First-principles data

GaS₂ (P1̄, no. 2)
functional: r2SCAN+rVV10
per-atom electron population of the occupied Ga(4s) states: 1.0
Ga 4s-band center vs. VBM (occupied states): -8.24 eV
per-atom electron population of the occupied Ga(4p) states: 1.6
per-atom electron population of the occupied S(3p) states: 4.4
S 3p-band center vs. VBM (occupied states): -3.60 eV

Zr₃CoN (Cmcm, no. 63)
functional: r²SCAN
per-atom electron population of the occupied Zr(4d) states: 2.9
occupied Zr 4d band center relative to the Fermi level: -2.13 eV
per-atom electron population of the occupied Co(3d) states: 7.8
occupied Co 3d band center relative to the Fermi level: -2.09 eV
per-atom electron population of the occupied N(2p) states: 4.1
occupied N 2p band center relative to the Fermi level: -4.69 eV